{"formula": "HoAl", "sg": "Pbcm", "xc": "r²SCAN", "V/N [A^3/atom]": 22.9}
{"formula": "tetragonal molybdenum dioxide", "xc": "r2SCAN+U", "net magnetization [μ_B/atom]": 0.67}